Computed values

When AlSn3Cu2 (Fmm2, #42) is calculated with r2SCAN, the mean distance from Sn to its 15 nearest neighbours is 3.203 Å.